At the HSE06 level, RbLiMoO4 (P31c) (biaxially strained by +1% in the (0001) plane) shows a V/N of 18.7 Å^3/atom.
According to HSE06, Zr4Si2CN (P-3m1) (remark: without LO-TO splitting) has a highest phonon wavenumber at q = 0 (without LO–TO splitting) of 581 cm^-1.
At the PET-OMat-S (machine-learned potential) level, Zr2IrPt3Si4 (P-4m2) shows a lowest optical-branch frequency at the BZ center (negative for an imaginary mode) of 62.38 cm^-1.
At the LAK level, Zr2MoAg (P4/mmm) (remark: doubtful: it includes the strain energy of another functional's geometry) shows a heat of formation of 0.02 eV per atom.
At the OFR2 level, Sr2NCl (Fd-3m) (remark: doubtful) shows a hole effective mass (harmonic mean over directions) of 2.004 m_e.
According to PBEsol, Sn3Pb2Si3 (P3m1) has a V/N of 30.0 Å^3/atom.
In the lab, SnO2 (P42/mnm) shows a formation enthalpy of -577.6 kJ/mol (298 K). According to PBEsol, fluorite-type SnO2 (Fm-3m) has a heat of formation of -1.54 eV per atom.
According to HSE06, Ba3Ce4O9 (R3) has a largest atomic spin magnetic moment of 0.957 Bohr magnetons.
At the SevenNet-0 (machine-learned potential) level, Sc6SnGeS4 (C2/m) (+2% [010] uniaxial strain) shows an E_strain of 1.331 meV/atom and a uniaxial normal stress (compression negative) of 1.071 GPa.
According to HSE06, rhombohedral BiAlO3 (biaxially strained by +2% in the (10-10) plane) has a calculated smallest direct gap of 4.162 eV, a hole effective mass (harmonic mean over directions) of 1.407 m_e, an E_strain of 5.175 meV/atom and an average of the two in-plane principal stresses (tension taken as positive) of 3.853 GPa.
According to PBEsol+SOC, BaGe2 (P6/mmm) has a heat of formation of -0.54 eV per atom.
At the Tersoff (force field) level, Si5C (P2/m) (-2.25% biaxial strain in the (001) plane) shows an E_strain of 14.79 meV/atom and an average of the two in-plane principal stresses (tension taken as positive) of -6.689 GPa.
According to PET-MAD-S 1.6 (machine-learned potential), BaSrNiSbO6 (F-43m) (biaxially strained by -1% in the (001) plane) has a V/N of 12.4 Å^3/atom.
According to r²SCAN, SrB2PtO6 (R-3) (-3.6% biaxial strain in the (0001) plane) (remark: doubtful: two programs disagree under PBEsol) has an E_strain of 22.16 meV/atom.
According to MACE-MPA-0 (machine-learned potential), Sr4PdCu3 (Pmm2) has a modulus of rigidity (Hill average) of 16.77 GPa, an aggregate Young's modulus Y (VRH) of 41.96 GPa, a VRH Poisson's ratio of 0.251, an aggregate compressional wave velocity V_P of 3.281 km s⁻¹, a polycrystalline shear wave velocity of 1.891 km s⁻¹ and a θ_D from the mean sound velocity of 204.3 K.
According to HSE06, ZrNi4Zn2Ge (P4/mmm) has a B_0 of 157 GPa.
At the PBEsol level, Cd3HgS4 (Pmm2) shows a V/N of 24.9 Å^3/atom.
According to r²SCAN, ScAgSe2 (P-3m1) (biaxially strained by +1.5% in the (10-10) plane) has a V/N of 22.2 Å^3/atom.
At the r²SCAN level, Ti3V2Hf3 (Immm) (P = 4 GPa) shows a unit cell dimension a of 3.295 Å, a unit cell dimension b of 4.558 Å, a c of 18.54 Å, a ρ_calc of 9.312 g/cm3, an average nearest-neighbour interatomic distance of 2.682 Å and a distance from titanium to the closest atom in its first coordination shell of 2.592 Å.
In the lab, NbC (Fm-3m) shows a shear modulus of 182 GPa and a Young's modulus of 580 GPa. In the lab, NbC (cubic, Fm-3m) shows a Poisson's ratio of 0.22 (293 K). At the HSE06 level, NbC (P-6m2) shows a density of states N(E) averaged over approximately E_F ± 0.2 eV of 0.653 states/eV per atom, a mean magnitude of the group velocity on the Fermi surface of 4.316 10⁵ m/s, a modulus of rigidity (Hill average) of 106.5 GPa, an aggregate Young's modulus Y (VRH) of 285.3 GPa, a ΔE relative to the B1 phase of 480.6 meV/atom and a VRH Poisson's ratio of 0.339.
At the SevenNet-l3i5 (machine-learned potential) level, Ru4Au5 (I4/mmm) shows a V/N of 16.7 Å^3/atom.
According to HSE06, α-UH2O4 (remark: doubtful) has an electron effective mass of 3.78 m_e.
At the PET-OMat-S (machine-learned potential) level, Hf2FeCo6 (C2/m) shows a heat of formation of -0.25 eV per atom.
According to r²SCAN, Ba3Ga4Ge2 (C2/m) (-1.5% biaxial strain in the (001) plane) has a unit cell dimension a of 12.53 Å, a unit cell dimension b of 4.306 Å, a c of 9.172 Å, a ρ_calc of 5.617 g/cm3, an average nearest-neighbour interatomic distance of 2.816 Å and a distance from barium to the closest atom in its first coordination shell of 3.484 Å.
According to r²SCAN, Sn2GeSiO8 (I-4) (on the lattice of Ti2GeSiO8) (remark: doubtful: the result may have an error that comes from the set-up or the analysis) has an average distance from the Sn site to the atoms in its nearest-neighbour shell of 2.088 Å.
According to r²SCAN, ZrV2WN2 (I-4m2) has a ρ_calc of 9.478 g/cm3, an average nearest-neighbour interatomic distance of 2.105 Å, a unit cell dimension a of 6.174 Å and a c of 14.89 Å.
At the MACE-MPA-0 (machine-learned potential) level, Ta2Cu (Fmmm) shows a heat of formation of 0.06 eV per atom.
According to r²SCAN, GeSiO4 (P-421m) ((001)-plane biaxial strain: +1.6%, cell clamped out of plane) has a calculated smallest direct gap of 3.539 eV.
According to GAM, Co7Ga3 (C2/m) has a density of states N(E) averaged over approximately E_F ± 0.2 eV of 0.988 states/eV per atom, a spin polarisation in the vicinity of the Fermi level of -60.53 % and a largest atomic spin magnetic moment of 1.918 Bohr magnetons.
At the HSE06 level, HgCd3SeTe3 (Cm) shows a calculated energy gap of 0.88 eV.
According to LDA, Ir3CuZn4 (Cmcm) (remark: doubtful: it includes the strain energy of another functional's geometry) has an E − E(I4/mmm ordering) of -9.706 meV/atom.
At the r²SCAN level, Cd4S2SeTe (P3m1) (-3% uniaxial strain along [0001], other dimensions held) shows a lowest optical-branch frequency at the BZ center (negative for an imaginary mode) of 21.74 cm^-1.